Formula & Space group & System & Method & Remark & Result \\
\hline
NbTaC$_2$ & R$\bar{3}$m & - & LAK & - & density of electronic states g(E) within roughly 0.2 eV on either side of the Fermi level 0.312 states/eV per atom; average Fermi velocity 8.140 10⁵ m/s \\
LaSi$_2$Ge$_2$ & P$\bar{3}$m1 & keeping the LaAl$_2$Ge$_2$ lattice & PBE+D3(BJ) & - & density of electronic states g(E) within roughly 0.2 eV on either side of the Fermi level 0.553 states/eV per atom \\
GeP$_3$ & R$\bar{3}$m & keeping the SnP$_3$ lattice & PBE+rVV10L & - & density of electronic states g(E) within roughly 0.2 eV on either side of the Fermi level 0.260 states/eV per atom \\
Heusler SnAg$_2$Li & - & - & DFT (PBEsol) & - & density of electronic states g(E) within roughly 0.2 eV on either side of the Fermi level 0.228 states/eV per atom; average Fermi velocity 12.15 10⁵ m/s; arithmetic mean of the Voigt and Reuss shear moduli 21.17 GPa; E$_{Hill}$ 58.04 GPa; elastic modulus C$_{11}$ 82.34 GPa; elastic modulus C$_{12}$ 71.28 GPa \\
TiAgRu2 & I-4m2 & - & DFT (PBEsol) & - & density of electronic states g(E) within roughly 0.2 eV on either side of the Fermi level 1.012 states/eV per atom; average Fermi velocity 2.586 10⁵ m/s; arithmetic mean of the Voigt and Reuss shear moduli 91.55 GPa; E$_{Hill}$ 241.9 GPa; elastic modulus C$_{11}$ 283.6 GPa; elastic modulus C$_{12}$ 211.6 GPa \\
B2 AlRh & - & uniaxial [111] strain of -1% & DFT (PBEsol) & - & density of electronic states g(E) within roughly 0.2 eV on either side of the Fermi level 0.256 states/eV per atom; average Fermi velocity 5.297 10⁵ m/s; directionally averaged bare plasma frequency 4.927 eV; free-carrier plasma energy in the ab plane 4.931 eV; intraband plasma energy for polarisation parallel to the c axis 4.918 eV; directionally averaged resistivity–mean free path product 16.89 10⁻¹⁶ Ω m² \\
WRuSi & F-43m & - & DFT (PBEsol) & doubtful & density of electronic states g(E) within roughly 0.2 eV on either side of the Fermi level 0.083 states/eV per atom \\
B2 AlCo & - & -0.5% (001) biaxial strain & r2SCAN meta-GGA & - & density of electronic states g(E) within roughly 0.2 eV on either side of the Fermi level 0.343 states/eV per atom; average Fermi velocity 2.966 10⁵ m/s; directionally averaged bare plasma frequency 3.806 eV; free-carrier plasma energy in the ab plane 3.782 eV; intraband plasma energy for polarisation parallel to the c axis 3.853 eV; directionally averaged resistivity–mean free path product 19.77 10⁻¹⁶ Ω m² \\
fluorite-type Sn$_2$Pt & - & - & DFT-LDA & - & density of electronic states g(E) within roughly 0.2 eV on either side of the Fermi level 0.342 states/eV per atom; average Fermi velocity 8.877 10⁵ m/s \\
Al$_2$CuNi & P4/mmm & - & r2SCAN meta-GGA & - & density of electronic states g(E) within roughly 0.2 eV on either side of the Fermi level 0.211 states/eV per atom; average Fermi velocity 9.663 10⁵ m/s \\
alpha-Hf & - & at 4 GPa & DFT (PBEsol) & - & density of electronic states g(E) within roughly 0.2 eV on either side of the Fermi level 0.785 states/eV per atom; average Fermi velocity 3.507 10⁵ m/s; directionally averaged bare plasma frequency 4.324 eV; free-carrier plasma energy in the ab plane 4.218 eV; intraband plasma energy for polarisation parallel to the c axis 4.527 eV; directionally averaged resistivity–mean free path product 13.39 10⁻¹⁶ Ω m² \\
ZnCu & Pmma & - & DFT-LDA & - & density of electronic states g(E) within roughly 0.2 eV on either side of the Fermi level 0.246 states/eV per atom; average Fermi velocity 11.77 10⁵ m/s \\